First-principles data

the pre-reaction complex of the gas-phase oxidative addition Pt(CH3)2(CO) + H2O → PtH(CH3)2(OH)(CO) (singlet) was studied in ωB97X-D3(BJ), where its distance between the O and H atoms whose bond is broken in the reaction equals 0.97 Å, its Mayer bond order (MBO) of the O–H bond cleaved during the reaction equals 0.96, its platinum–oxygen distance for the bond that the reaction forms equals 2.28 Å, its Pt–O Mayer BO (bond made in the reaction) equals 0.24, its platinum–hydrogen distance for the bond that the reaction forms equals 2.65 Å and its Pt–H Mayer BO (bond made in the reaction) equals 0.00.
the transition state of the gas-phase oxidative addition Ir(Me-amd)(CO)2 + CH3OH → IrH(Me-amd)(CH3O)(CO)2 (singlet path; Me-amd: N,N'-dimethylacetamidinate) was studied in ωB97X-D3(BJ), where its r_O–H (breaking bond) equals 1.37 Å, its Mayer bond order of the scissile oxygen–hydrogen bond equals 0.35, its length of the forming Ir–O bond equals 2.15 Å, its Mayer bond order of the forming Ir-O bond equals 0.43, its length of the forming Ir–H bond equals 1.65 Å and its Mayer bond order of the forming Ir-H bond equals 0.60.
Within ωB97X-D3(BJ), the gas-phase abstraction Rh(EtCp)(cod) + OH → Rh(cyclo[CH2CH2CHCHCH2CHCHCH])(EtCp) + H2O (cod: 1,5-cyclooctadiene) is found to have an O-H distance (new bond, second product) of 0.96 Å, a BO_Mayer(O–H) of the new bond in product 2 of 1.00 and a Hirshfeld atomic charge of O in the second reaction product of -0.33 e.